DFT results

According to rev-vdW-DF2, the decomposition of adsorbed Mo(acac)3 to adsorbed Mo(acac)2 and adsorbed acetylacetonate on the molybdenum (110) surface precovered with 9.1 oxygen atoms per square nanometer (1.75 nm² cell, acac: acetylacetonate) (remark: a lower path may have been missed) has a Mo-O distance in the transition state (breaking bond) of 2.89 Å, a magnitude of the transition state's imaginary frequency (rigid slab) of 51 cm-1, a net Bader charge on the adsorbate in the transition state of -1.33 e and a zero-point correction to the forward barrier of -0.04 eV.